{"compound": "beta-Ga2O3", "system": "complex formed by a Li dopant on a Ga site and a C dopant on an O site (Li_Ga–C_O), +2 charge state, on O (CN 3, O–Ga bonds 1.84 to 1.94 Å), O (CN 4, O–Ga bonds 1.87 to 2.07 Å) and Ga (CN 6, Ga–O bonds 1.94 to 2.08 Å) sites", "method": "r²SCAN", "Bader charge of one O atom 2.9 Å from the defect center [e]": -1.31, "q_Bader(Ga) averaged over 2 atoms 3.0 Å from the defect center [e]": 1.96, "Bader charge of one O atom 3.0 Å from the defect center [e]": -1.27, "Bader charge of one Ga atom 3.4 Å from the defect center [e]": 1.96, "Bader charge of one O atom 3.5 Å from the defect center [e]": -1.28, "Ga QTAIM charge (single atom, 3.7 Å from the defect centre, lower-valued of 2 site types there) [e]": 1.91}
{"compound": "hydroxylated (101) face of α-cristobalite SiO2 with 4.9 OH nm⁻² present as single silanols", "system": "band of the antisymmetric C-H stretch of CH3 bonded to C (4 modes per cell) at the reacting site after the step O-H* + SiMe3(NEt2) → O-SiMe2(NEt2)* + CH4, A_cell = 1.6 nm²", "method": "r2SCAN+rVV10", "remark": "not checked against measurements; the product may have lower forms", "infrared band strength per cell for out-of-plane polarisation [km/mol]": 18}
{"compound": "amorphous In-Ga-Zn oxide (In:Ga:Zn = 1:4:1)", "system": "O atom (bonded to 2 Ga and 2 Zn; to 1 Ga and 2 Zn without the defect; 3.30 Å from the defect) at interstitial H (charge +1; as a hydroxyl; nearest metals Ga at 2.3 Å, In at 2.5 Å, In at 2.5 Å, Ga at 2.6 Å and Ga at 2.8 Å)", "method": "HSE06 on r2SCAN geometries", "remark": "such values missed their lab check; a learned potential made the glass; the sign means little, as η is near 1", "¹⁷O C_Q [MHz]": -3.29}
{"compound": "gaseous Rh(iPr-amd)(CO)2", "system": "name: dicarbonyl(N,N'-diisopropylacetamidinato)rhodium", "method": "G0W0@ωB97X-D3(BJ)//ωB97X-D3(BJ)", "remark": "not checked against measurements", "ionisation energy of occupied level 25, counted from the highest, degenerate levels grouped [eV]": 20.2, "ionisation energy of occupied level 26, counted from the highest, degenerate levels grouped [eV]": 22.3, "ionisation energy of occupied level 27, counted from the highest, degenerate levels grouped [eV]": 23.6, "ionisation energy of occupied level 28, counted from the highest, degenerate levels grouped [eV]": 25.0, "ionisation energy of occupied level 29, counted from the highest, degenerate levels grouped [eV]": 26.8, "ionisation energy of occupied level 30, counted from the highest, degenerate levels grouped [eV]": 29.1}
{"compound": "Ge(100) (2×1) surface with two H per dimer, one on each dimer atom", "system": "reaction Ge-H* + GaMe3 → Ge-GaMe2* + CH4 (ligand exchange on a hydrogen-ended surface), lateral cell area of 1.28 nm²", "method": "HSE06-D3(BJ)//r2SCAN+rVV10", "remark": "not checked against measurements", "precursor-state adsorption energy before reaction (negative = bound) [eV]": -0.64, "net reaction energy including product desorption, from separated reactants to separated products [eV]": -1.27, "product-complex energy relative to the separated reactants (products adsorbed, not yet desorbed) [eV]": -1.43, "E_des (product) [eV]": 0.16}
{"compound": "reaction Ru(dmbd)(CO)3* → Ru(CH3C(CH)C(CH2)CH3)(CO)3* + H* on Ru(10-15) precovered with 1.2 dmbd per nm²", "system": "1.69 nm² cell, dmbd: 2,3-dimethylbutadiene", "method": "harmonic transition-state theory on RPBE//rev-vdW-DF2", "remark": "may be too fast, as any rise to the separated fragments isn't counted", "log10 of the reactive sticking coefficient at 300 °C, neglecting site blocking by the layer": -6.0}
{"compound": "TiO2-terminated tetragonal SrTiO3 (001), bare before modification, with 2.5 O/nm² substituted by 2 Cl each", "system": "reaction O(surface) + 2 HCl(g) → 2 Cl(surface) + H2O(g), A = 1.21 nm² per surface cell", "method": "RPBE//r2SCAN+rVV10", "remark": "not checked against measurements", "mean differential reaction energy over the range from zero to this coverage [eV]": -1.27, "coverage-averaged reaction energy, 0.8 nm⁻² → this coverage [eV]": -1.14}
{"compound": "HfSiO4 in non-crystalline form", "system": "reaction Si-O + HBr → Si-Br + H-O of one molecule with one Si-O bond, for cleavage of an individual 1.61 Å Si–O bond chosen for a low-lying transition state, target Si bearing 4 O, departing O shared by 1 Si and 1 Hf, bridging angle 109°", "method": "PBE0-D3(BJ) on r2SCAN+rVV10 geometries", "remark": "a learned potential made the glass; the molecule is no longer intact at the start", "calculated cell bandgap at the Γ point with the molecule adjacent, prior to reaction [eV]": 6.18}
{"compound": "heavily doped InGaZnO4 (R3m) in which 1.4×10²¹ tellurium atoms per cm³ replace 11.1% of the indium atoms", "system": "crystal with separate Ga and Zn layers, neutral dopants in a periodic supercell, undoped r2SCAN lattice parameters, Cs site symmetry, without SOC", "method": "HSE06 on r2SCAN geometries", "remark": "not checked against measurements; another form is close in energy, and other methods may prefer it", "calculated mean energy of the Te s level in the gap above the valence band edge [eV]": 1.07, "calculated Te-s impurity band bottom relative to EV [eV]": 1.04, "calculated Te s in-gap band maximum above the valence-band maximum [eV]": 1.11, "occupation of the in-gap Te s state [%]": 100, "Te site projection of the Te s impurity level in the gap [%]": 27}
{"compound": "wurtzite BeO", "space_group": "P63mc", "system": "interstitial Au", "method": "DD-RSH-CAM", "remark": "a lower state may be missing; the carriers may be the host's own; a further charge may be stable; a charge may not be stable; this method missed its lab check", "most positive thermodynamically stable charge state [e]": 4}
{"compound": "orthorhombic ordered Mg0.5Zn0.5O", "space_group": "Pmc21", "system": "Pt dopant on a Mg site (Pt_Mg), ordered alloy", "method": "DD-RSH-CAM", "emission linewidth at 300 K for hole capture by the 0 charge state [eV]": 0.65}
{"compound": "tetragonal Ru2Al3", "space_group": "I4/mmm", "system": "Cl on Al's site near Al on Ru's site", "method": "r²SCAN", "ΔV_rel, 245-site supercell [Å³]": 6.6, "nearest defect atom–Ru distance [Å]": 2.33, "Bader charge on the Cl point-defect atom [e]": -0.71}
{"compound": "orthorhombic RhSi", "space_group": "Pnma", "system": "Pd impurity, element-rich limits at μi = μi(pure element) or where a vacancy formation energy reaches zero, other compounds neglected", "method": "RPBE on r2SCAN geometries", "remark": "not checked against measurements", "activation energy for interstitial diffusion at equilibrium under Rh-rich conditions, referenced to the most stable site [eV]": 2.75, "activation energy for interstitial diffusion at equilibrium under Si-rich conditions, referenced to the most stable site [eV]": 4.33}
{"compound": "molybdenite (MoS2)", "space_group": "P63/mmc", "system": "O dopant on a S site (O_S), 2H polytype, at the measured lattice, charge 0, C3v symmetry, local vibrational mode: the highest of 3", "method": "r²SCAN", "proportion of the vibrational mode's kinetic energy localised on the oxygen of the defect": 0.83, "maximum kinetic energy distribution (KED) fraction among the 3 molybdenum atoms 2.06 Å from the defect's oxygen": 0.03, "mode KE fraction on one Mo at 2.06 Å from defect O (2nd highest of 3 values)": 0.03, "3rd highest kinetic energy distribution (KED) fraction among the 3 molybdenum atoms 2.06 Å from the defect's oxygen": 0.03, "vibration angle of the defect's O atom with respect to the c-axis [°]": 0}
{"compound": "H_O (one H on an O site) in amorphous In-Al-Zn oxide with In:Al:Zn = 3:1:2", "system": "charge state 0, H–Zn bond 1.93 Å, H–In bonds 2.05 and 2.11 Å, shortest H–O distance 2.76 Å", "method": "r²SCAN", "remark": "a learned potential made the glass", "QTAIM charge of H [e]": -0.49}
{"compound": "gas-phase oxidative addition Ir(hfac)(CO)2 + CH3CH2I → Ir(C2H5)(hfac)I(CO)2", "system": "hfac: hexafluoroacetylacetonate", "method": "PW6B95-D3(BJ)//ωB97X-D3(BJ)", "remark": "the same calculation in ωB97M-V missed its lab check on activation energies; backside and radical paths weren't searched", "Δ‡H at 298 K (singlet PES, referenced to separated reactants) [kJ mol⁻¹]": 136.4}